Simulation summary

crystal	space group	system	theory	result
Ru2Al3	I4/mmm	biaxially strained by -1.5% in the (110) plane	r2SCAN meta-GGA	softest optical mode frequency at q = 0 (negative if unstable) 146.2 1/cm
W2Cr3Fe	Amm2	-	r2SCAN meta-GGA	softest optical mode frequency at q = 0 (negative if unstable) 135.1 1/cm
Ca3FeNb2O9	P-3m1	-	MACE-MPA-0 (machine-learned potential)	softest optical mode frequency at q = 0 (negative if unstable) -173.5 1/cm
Sr2Cu	Pnnm	in the Sr2Au lattice	MACE-MPA-0 (machine-learned potential)	softest optical mode frequency at q = 0 (negative if unstable) 39.06 1/cm
ordered Ge0.6Si0.4	R-3m	-	PET-OMat-S (machine-learned potential)	softest optical mode frequency at q = 0 (negative if unstable) 53.34 1/cm
CdZrN2	R-3m	-	DFT-LDA	softest optical mode frequency at q = 0 (negative if unstable) 80.62 1/cm
Zr3S2Se3Te	P3m1	-	rVV10	softest optical mode frequency at q = 0 (negative if unstable) 20.95 1/cm
anti-CdCl2-type diyttrium carbide	-	biaxially strained by -0.8% in the (0001) plane	HSE06 hybrid DFT	softest optical mode frequency at q = 0 (negative if unstable) 130.0 1/cm
In3Al2N3As2	R3m	-	PET-OMat-S (machine-learned potential)	softest optical mode frequency at q = 0 (negative if unstable) 30.98 1/cm
Li2O (lithium oxide)	P42/mnm	-	DFT (PBEsol)	softest optical mode frequency at q = 0 (negative if unstable) 148.8 1/cm; mean phonon thermal conductivity κph at a temperature of 300 K 19.08 W m⁻¹ K⁻¹; κL perpendicular to c at room temperature 15.47 W m⁻¹ K⁻¹; lattice contribution to the c-axis thermal conductivity at room temperature 26.30 W m⁻¹ K⁻¹; isotropic average of the lattice thermal conductivity tensor at room temperature in the absence of isotopic disorder 19.68 W m⁻¹ K⁻¹
MgScCu4	F-43m	-2% uniaxial strain along [111]	r2SCAN meta-GGA	softest optical mode frequency at q = 0 (negative if unstable) 118.9 1/cm
BiTaO4 (bismuth tantalate)	I41/a	-	HISS	softest optical mode frequency at q = 0 (negative if unstable) 50.52 1/cm